Calculated properties

Q: What does rev-vdW-DF2 give for PF3 adsorbed on N-precovered Rh(111) with 6.0 N atoms per nm² (A = 1.01 nm²) (remark: the layer rearranges into a lower form than its reference)?
A: The shortest P–Rh bond length between adsorbate and surface is 2.17 angstrom and the F–P bond length in the adsorbate is 1.57 angstrom.

Q: What does rev-vdW-DF2 give for PH2 on Si-terminated MnP-type RhSi(011), axes b < a < c?
A: The shortest P–Rh bond length between adsorbate and surface is 2.30 angstrom and the maximum P-H bond length within the adsorbate is 1.43 angstrom.